Simulation summary

Compound; Space group; System; Method; Density of states within about 0.4 eV of the Fermi energy [states/eV per atom]
MgCu₈In₃; P3m1, #156; -; DFT-PBEsol; 0.267
LaCuZnGa₂; I4̄m2, #119; neutral Cu on the Ga site (CuGa), supercell size: 25 atoms; r²SCAN+SOC; 0.470
Ta₂WSnS₈; P1, #1; N-on-S substitution (NS) (site 4 of 8), site fraction 1/16; r²SCAN+rVV10; 0.296
CoPdAs6; C2/m; -; SG4; 0.420
CaAg₄Al₆; P6̄m2, #187; -; DFT-r2SCAN; 0.281
CaRu₆P₄; P6̄m2, #187; -; LAK; 0.493
Nb6CN5; P-6m2; Bi substituting for Nb (site 1 of 3), 1 in 24; AM05; 0.304
Cu₃Sn; I4/mmm, #139; -; HSE03; 0.227